{"compound": "gaseous BiS⁻", "system": "anion of: bismuth monosulfide", "method": "ωB97M-V//ωB97X-D3(BJ)", "ground-state 2S + 1 value": 3}
{"compound": "gaseous IrHF2⁺", "system": "cation of: difluorohydridoiridium", "method": "ωB97M-V//ωB97X-D3(BJ)", "ground-state 2S + 1 value": 4}
{"compound": "gaseous MoOClBr", "system": "name: bromochlorooxomolybdenum", "method": "ωB97M-V//ωB97X-D3(BJ)", "ground-state 2S + 1 value": 3}
{"compound": "gaseous PEt⁺", "system": "cation of: ethylphosphorus", "method": "ωB97M-V//ωB97X-D3(BJ)", "ground-state 2S + 1 value": 2}